Computed values

[PBEsol] PdNi2 (No. 164), (11-20) surface, 3.9 Å film (remark: doubtful): density of states within about 0.2 eV of the Fermi level = 1.786 states/eV per atom
[HSE06@PBE] AlSe (No. 12), two-dimensional (2D) nanosheet, 3 layers: theoretical smallest direct gap = 2.978 eV
[HSE06] Cd3HgTeS3 (No. 8): theoretical band gap = 1.03 eV
[PET-OMat-S (machine-learned potential)] MgSiAs2 (No. 156) (remark: without LO-TO splitting): highest zone-center phonon frequency = 403 cm⁻¹